DFT results

Formula; Space group; Case; Functional; Surface energy [J/m2]
NbNi4As2; P42/mnm; (211) surface, no spin; r²SCAN; 1.49